r²SCAN+rVV10 shifted to the HSE06 gap predicts that triclinic C12H12Br2N2Zn in P-1 has a long-wavelength limit of the optical refractive index n∞ of 1.76, an electronic dielectric constant of 3.08, a refractive index at a wavelength of 589 nm of 1.79, a birefringence in the long-wavelength limit of 0.179, a 589 nm birefringence of 0.194 and a V-number of 28. r²SCAN+rVV10 shifted to the HSE06 gap predicts that rhombohedral Cs6RaBr8 in R-3 has a long-wavelength limit of the optical refractive index n∞ of 1.66, an electronic dielectric constant of 2.75, a refractive index at a wavelength of 589 nm of 1.68, a birefringence in the long-wavelength limit of 0.001, a 589 nm birefringence of 0.001 and a V-number of 37.